Computed values

KBa2BiO5 (Immm), (100) surface, 8.6 Å film by r2SCAN+rVV10 → surface energy 0.68 J m⁻²
(1 1 1) L12 Cu3Ag surface, 6.4 Å thick layer by GGA-PBEsol (remark: doubtful: the k-mesh, or the interpolation on it, may be too coarse) → surface energy 1.43 J m⁻²
(11-20) Ta2CN surface (P3m1, no. 156), 9.7 Å thick layer by DFT-LDA (remark: doubtful: it includes the strain energy of another functional's geometry) → surface energy 1.99 J m⁻²
(11-20) CuSrGe surface (P6_3/mmc, no. 194), 4.1 Å thick layer by r2SCAN meta-GGA → surface energy 0.97 J m⁻²
(1 1 0) Au3Ni surface (P4/mmm, no. 123), 10.2 Å thick layer by HSE03 (remark: doubtful: it includes the strain energy of another functional's geometry) → surface energy 1.16 J m⁻²
(0 1 0) ZnBeTe2 surface (Cm, no. 8), 10.3 Å thick layer by SCAN+rVV10 (remark: doubtful: it includes the strain energy of another functional's geometry) → surface energy 0.47 J m⁻²
V10Mo (C2/m), (100) surface, 10.6 Å film by GGA-PBEsol → surface energy 3.00 J m⁻²
(1 0 0) PbCs2F2Cl2 surface (I4/mmm, no. 139), 9.7 Å thick layer by HSE06 hybrid DFT → surface energy 0.15 J m⁻²
(1 1 0) PdMoTi2 surface (Fm-3m, no. 225), 8.8 Å thick layer by r2SCAN meta-GGA → surface energy 2.33 J m⁻²
(1 0 1) Sn2Rh surface (I4/mcm, no. 140), 4.2 Å thick layer by HISS (remark: doubtful: it includes the strain energy of another functional's geometry) → surface energy 0.95 J m⁻²
(1 1 0) ZnCo2Ge surface (P4/mmm, no. 123), 4.0 Å thick layer by HISS (remark: doubtful: it includes the strain energy of another functional's geometry) → surface energy -0.17 J m⁻²
(0 1 0) Hg2MgTe3 surface (Imm2, no. 44), 13.8 Å thick layer by LAK (remark: doubtful: it includes the strain energy of another functional's geometry) → surface energy 0.15 J m⁻²